[binary-encounter-Bethe (BEB) theory on Hartree-Fock orbitals with an ωB97M-V threshold] gaseous InMe(NMe2), name: (dimethylamido)(methyl)indium (remark: not checked against measurements): total electron-impact ionization cross section Q_ion(50 eV) = 14.4 Å², total electron-impact ionization cross section Q_ion(70 eV) = 15.3 Å², total electron-impact ionization cross section Q_ion(100 eV) = 14.9 Å², total electron-impact ionization cross section Q_ion(200 eV) = 11.9 Å², total electron-impact ionization cross section Q_ion(500 eV) = 7.12 Å², total electron-impact ionization cross section Q_ion(1000 eV) = 4.37 Å²
[rev-vdW-DF2//r2SCAN+rVV10] 2×1-reconstructed Si0.5Ge0.5(100) surface, one H per dimer atom, etch step H2O2(g) → H2O (near the surface, with no covalent bond to it) + O (on its neighbour Si and a further Si), with the surface's Si-Si parted (the first reaction of H2O2 near the Ge-Si back bond of (*Si)2(*SiH)GeH), at a site where one Si atom starts bonded to Si at 2.35, Ge at 2.38, Ge at 2.40, Ge at 2.41 Å, 1.22 nm² cell (remark: r2SCAN+rVV10 missed its lab check on barriers; another bond may react more easily; one random arrangement of the alloy): activation energy from the adsorbed state = 0.46 eV, TS energy relative to separated reactants = 0.19 eV, Eb,rev = 4.94 eV, highest overall barrier between any state and a later state on the energy profile = 0.46 eV
[r2SCAN+rVV10] one H2O molecule on free-standing graphene with a divacancy whose 4 rim atoms are replaced by O (remark: r2SCAN+rVV10 missed its lab check on the few such cases measured): permeation transition-state energy relative to the gas phase = 4.07 eV, adsorption energy E_ads in the physisorbed state (negative when bound) = -0.282 eV, ΔE‡ for passage through the sheet from the physisorption well = 4.35 eV
[transition-state theory on rev-vdW-DF2//r2SCAN+rVV10] bare (100) face of TiN, reaction RuO4 → RuO3* + O* at a full inhibitor layer of butanethiol (bound by BuSH → C4H9S* + ½ H2; 5.6 per nm²), 1.78 nm² cell, gas at 10 Pa (remark: not checked against measurements; a surface atom is drawn up, over an unknown barrier; from a constrained structure, not a true saddle; other bonds change too; the inhibitors move aside, over an unknown barrier; the reference layer relaxed to a lower form; the top may be a constrained point on the way into the layer; with estimated vibrations): log10 of the surface reaction rate constant relative to the adsorbed state, k in s⁻¹, T = 250 °C = -3.1